Simulation summary

Task: estimate the PBE0-D3(BJ)/SMD//B3LYP-D4 result for aqueous-phase scission of the molybdenum–oxygen bond in MoO2(OH)-OMoO2OH (a molecular model for MoO3) by HF (6 additional explicit H₂O, etchant at 1 mol L⁻¹, path starting with binding of the new group at the metal center) (remark: this method missed its lab check; the metal has fewer neighbors than in many solids, so may react far more easily than its film; the metal may hold too few waters; ωB97M-V's barriers on metals are below measured ones; forms with a further bridge, which can be much lower, were left out).
Answer: activation free energy at 25 °C (largest rise from the reactants or any earlier minimum) 35.5 kJ mol⁻¹ and log10 of the per-bond transition state theory rate in s⁻¹ at 25 °C in 1 M etchant 6.6

Task: estimate the ωB97M-V/SMD//B3LYP-D4 result for the aqueous B(OH)2-OSi(OH)3 + H2O reaction (B-O cleavage, borosilicate glass cluster model) (in neat water with 6 additional explicit waters, associative route) (remark: this method missed its lab check).
Answer: activation free energy at 25 °C (largest rise from the reactants or any earlier minimum) 41.6 kJ mol⁻¹ and per-bond log10 TST rate (rate in s⁻¹) in water alone at T = 25 °C 5.5

Task: estimate the LC-ωPBE-D3(BJ)/SMD//B3LYP-D4 result for the silicon nitride wet-etch step in which aqueous F⁻ with NH4⁺ breaks the Si-N bond of the model cluster Si(NH2)(OH)2-NHSiH3 (reactants plus 3 explicit H2O, preformed etchant complex conc. 1 M, associative mechanism) (remark: this method missed its lab check; probably overstates the barrier, as another protonated group would leave first; ωB97M-V's Si-N barriers are far below those from measured etch rates).
Answer: free energy of activation ΔG_act (25 °C, max. rise from reactants or any prior minimum, even off-path) 55.7 kJ mol⁻¹ and lg(k/s⁻¹) per bond from Eyring theory at 25 °C and c(preassociated etchant) = 1 mol/L 3.0

Q: What does DLPNO-CCSD(T)/CBS//B3LYP-D4 plus ωB97M-V/SMD solvation give for the oxidation of the Si–H bond of Si(OH)3-H in aqueous H2O2/HF solution (+3 explicit H2O, [preassociated etchant] = 1 M, stepwise oxidation) (remark: this method missed its lab check)?
A: The activation free energy at 25 °C (largest rise from the reactants or any earlier minimum) is 117.6 kJ mol⁻¹ and the lg(k/s⁻¹) per bond from Eyring theory at 25 °C and c(preassociated etchant) = 1 mol/L is -7.8.